Relaxed structures from a DFT study of a free-standing (100) film of 6 cation layers cut from polar orthorhombic (Pca21) HfO2; polar axis c, 1×2 cell, bare, doped with 1 Si for Hf per 51 Å² cell

They can include metastable forms, forms that only their symmetry keeps from distorting, and reference structures, such as a clean host or a free molecule. Many lattices were held, and may come from another functional. Learned potentials proposed many of the starting structures, and made any amorphous part.

A film (23 Hf, 48 O and 1 Si atoms), relaxed in r2SCAN+rVV10:
72
Lattice="5.0147 0 0 0 10.0762 0 0 0 29.4" pbc="T T F"
O 0.875 5.159 7
O 3.115 2.453 7.212
O 3.238 7.63 7.165
O 0.557 10.025 7.365
Hf 4.609 6.353 7.937
Hf 1.976 3.844 8.068
Hf 1.962 8.784 8.166
Hf 4.36 1.261 8.252
O 3.485 4.978 8.724
O 0.595 2.664 9.015
O 0.608 7.649 9.104
O 2.851 0.191 9.176
O 0.909 5.173 9.629
O 3.015 7.745 9.842
O 3.064 2.718 9.898
O 0.182 0.337 10.026
Hf 4.459 4.081 10.499
Hf 1.688 1.508 10.762
Hf 1.664 6.636 10.867
Hf 3.965 9.138 10.958
O 3.233 5.383 11.377
O 0.459 2.793 11.73
O 2.276 9.908 11.739
O 0.24 7.816 11.867
O 0.631 5.229 12.266
O 4.816 0.259 12.638
O 2.76 2.234 12.627
O 2.668 7.569 12.576
Hf 4.096 6.223 13.17
Si 3.812 1.269 13.468
Hf 1.328 3.623 13.475
Hf 1.334 8.94 13.493
O 2.906 4.817 13.976
O 2.864 0.199 14.289
O 4.722 2.354 14.372
O 4.889 7.594 14.485
O 0.262 5.009 14.857
O 0.377 9.963 15.133
O 2.256 7.875 15.17
O 2.109 2.813 15.272
Hf 3.725 3.991 15.802
Hf 3.756 9.05 15.89
Hf 1.001 6.58 16.118
Hf 1.02 1.436 16.262
O 2.562 5.355 16.647
O 2.521 0.205 16.887
O 4.504 2.58 17.105
O 4.533 7.628 17.145
O 4.926 5.1 17.53
O 4.908 0.08 17.692
O 1.901 7.445 17.895
O 1.896 2.393 17.963
Hf 3.407 6.186 18.473
Hf 3.375 1.127 18.593
Hf 0.645 3.673 18.841
Hf 0.674 8.688 18.885
O 2.189 4.89 19.383
O 2.134 9.955 19.532
O 4.228 2.559 19.775
O 4.214 7.578 19.761
O 4.559 5.08 20.303
O 4.516 0.046 20.408
O 1.625 2.715 20.603
O 1.618 7.746 20.619
Hf 3.04 3.97 21.231
Hf 3.011 9.013 21.312
Hf 0.405 1.492 21.501
Hf 0.381 6.514 21.472
O 1.847 5.283 22.148
O 1.831 0.249 22.242
O 4.18 2.759 22.385
O 4.164 7.752 22.4
